[DFT-r2SCAN] Ti3NbAl2N2 (P3m1): ab-plane electron-phonon resistivity at 300 K = 20.49 μΩ cm, c-axis electron-phonon resistivity at 300 K = 73.87 μΩ cm, electron-phonon coupling parameter = 0.328, mean free path le of conduction electrons at 300 K = 6.083 nm